First-principles data

At the HSE06 on r²SCAN geometries level, an O atom (bonded to 4 In; 3.55 Å from the defect) at interstitial H (charge -1; as a hydroxyl; nearest metals In at 2.5 Å, In at 2.8 Å, In at 2.8 Å, In at 3.1 Å and In at 3.4 Å) in amorphous InZnO_x (In/Zn = 2/1) (remark: such values missed their lab check; a learned potential made the glass; metals trap two of the electrons, and in HSE06 such forms are almost never as stable as charge +1; includes a lasting rearrangement of the glass) shows a C_Q (e²qQ/h) of ¹⁷O of -2.03 MHz.